Computed values

r2SCAN meta-GGA run on α-SnO (P4/nmm), Na on Sn's site, charge -1 (remark: such values missed their lab check, which had only other elements) finished: initial-state Sn 3d core-level binding-energy shift relative to the perfect crystal, averaged over 4 atoms 3.4 Å from the defect center = -0.36 eV, initial-state Sn 3d core-level binding-energy shift relative to the perfect crystal, averaged over 4 atoms 3.8 Å from the defect center = -0.34 eV, initial-state Sn 3d core-level binding-energy shift relative to the perfect crystal, averaged over 3 atoms 3.9 Å from the defect center = -0.06 eV